Computed values

## near-interface H interstitial in nitrided SiO₂/4H-SiC on the polar faces, 3.5 Å into the amorphous SiO2 from interface 1, the Si face, (0001), of 4H-SiC against nitrided SiO2, bonded to 1 O at charge +1, bonded to 1 Si at charge -1
HSE06 results
remark: one site in one model; a metastable level; its depth differs with its charge; this method missed its lab check
thermodynamic transition level ε(+1/0) relative to the 4H-SiC valence band maximum: 3.02 eV
+1/0 transition level below the CBM of 4H-SiC: 0.12 eV
(+1/0) charge transition level above the VBM of amorphous SiO₂: 5.54 eV
(+1/0) charge transition level below the CBM of amorphous SiO₂: 1.93 eV